DFT results

Task: estimate the r²SCAN result for Pt2Si (I4/mmm) (under uniaxial tension along [001], all other stress components relaxed) (remark: past the first instability in r2SCAN).
Answer: distance between the Pt-Pt neighbours that the load stretches most (at 32.5% tensile strain) 3.948 Å, distance between the Pt-Pt neighbours that the load stretches most (at 35% tensile strain) 4.022 Å, distance between the Pt-Pt neighbours that the load stretches most (at 37.5% tensile strain) 4.097 Å, distance between the Pt-Pt neighbours that the load stretches most (at 40% tensile strain) 4.171 Å, distance between the Pt-Pt neighbours that the load stretches most (at 42.5% tensile strain) 4.246 Å and distance between the Pt-Pt neighbours that the load stretches most (at 45% tensile strain) 4.320 Å